{"compound": "cubic Au1 W1", "space_group": "Pm-3m", "method": "DFT-PBE", "remark": "doubtful: the cell and its end members may not have kept one structure", "alloy formation energy referenced to the Im-3m phases of tungsten and gold [meV/atom]": 786.3}
{"compound": "WAu7", "space_group": "Im-3m", "method": "PET-OMat-S (machine-learned potential)", "remark": "doubtful: the cell and its end members may not have kept one structure", "alloy formation energy referenced to the Im-3m phases of tungsten and gold [meV/atom]": 368.3}